| Formula | Symmetry | Functional | E_f [eV per atom] |
|---|---|---|---|
| Ta2ZrO7 | Cm | r2SCAN+rVV10 | -3.27 |
| Ta6IrNi11Te12 | Cm | r2SCAN+rVV10 | -0.39 |